Simulation summary

bixbyite In2O3, Co substituting for In (Co_In), charge +1, spin 1/2, on the In site with 6 O at a mean 2.18 Å, about S6 symmetry, nucleus: Co with 6 O at 1.94 Å, part of the defect and with the most spin | HSE (remark: transition-metal guests' couplings missed their lab check; the orbital term is left out, and may be large) | smallest-magnitude principal value of the ⁵⁹Co hyperfine tensor: 167 MHz | cobalt-59 hyperfine coupling tensor eigenvalue with the second-largest absolute value: -207 MHz | principal value of A(⁵⁹Co) with the largest absolute value: -207 MHz | core spin-polarization correction to the ⁵⁹Co isotropic hyperfine parameter a_iso: -351 MHz